Calculated properties

Compound; Symmetry; Case; Method; Remark; Result
YAP (yttrium orthoaluminate); -; -; HSE06+D3(BJ)-ATM; -; "calculated widest DOS gap near the Fermi level EF 7.359 eV; calculated energy of the lowest unoccupied state relative to the highest occupied state 7.359 eV"
gallium nitride; -; (101̄0) surface, t_film = 11.2 Å; LDA; doubtful: it includes the strain energy of another functional's geometry; E_surf 1.97 J/m²
hafnium titanium silicide (HfTiSi₂); Pmn2₁, orthorhombic; (010) surface, t_film = 6.6 Å; GGA-PBE; -; E_vac − EF 2.91 eV
HfPtSe₂Te₂; -; titanium substitutional on hafnium in a sheet, 1 out of 6; GGA-PBEsol; -; "unit cell dimension a 3.763 Å; lattice parameter b 6.207 Å; separation of the outermost nuclei along the surface normal 3.661 Å; mean dopant-site bond length (CN = 8) 2.790 Å; areal strain based on area per atom -0.850 %"